Calculated properties

[transition-state theory on rev-vdW-DF2//r2SCAN+rVV10 (no better than guessing on published processes)] bare cubic TaN(100), distorted versus methylated amorphous SiO2 (a model of SiOCH), with 2.8 Si-CH3 and 1.4 OH per nm², initial uptake of tricarbonyl(2,3-dimethylbutadiene)ruthenium with no inhibitor, gas-phase precursor at a pressure of 10 Pa (remark: this method missed its lab check on sticking probabilities; first steps on ideal surfaces, not a film's selectivity; one patch of a glass that a learned potential made; the slab may have a lower form; this approach missed its lab check on selectivity; uptake on SiOCH may be too low; uptake on TaN(100) may be too high): log10 of the uptake rate on TaN(100) over that on SiOCH (150 °C) = 14.3